With HSE06 (partly with r2SCAN force constants) + T-matrix and Boltzmann transport, we obtain for silicon substituting for beryllium in α-BeO (1×10²⁰ cm⁻³ of defects in the +2 charge state, neglecting phonon-carrier scattering) (remark: the same calculation in r2SCAN missed its lab check on dopants that give free carriers) an average phonon-defect scattering rate at 3 THz due to the mass difference only of 0.24 ns⁻¹, an average phonon-defect scattering rate at 4 THz due to the mass difference only of 0.89 ns⁻¹, an average phonon-defect scattering rate at 6 THz due to the mass difference only of 7.4 ns⁻¹, an average phonon-defect scattering rate at 8 THz due to the mass difference only of 51 ns⁻¹, an average phonon-defect scattering rate at 12 THz due to the mass difference only of 51 ns⁻¹ and an average phonon-defect scattering rate at 16 THz due to the mass difference only of 74 ns⁻¹. With HSE06 ΔSCF on r2SCAN+rVV10 geometries, we obtain for a surface Al atom (bonded to 3 N, and to Cl of the adsorbate; 0.1 Å below the adsorbate-free surface's top heavy atom) beside reacted BCl3 (split into BCl2 (on Al and N) and Cl (on Al)) on clean AlN(10-10) surface (coverage = 1.08/nm2) (remark: its lab check passed, but had no case like this; other products may be lower) a binding energy offset of the aluminum 2p3/2 photoemission peak from the substrate's own peak of 1.86 eV.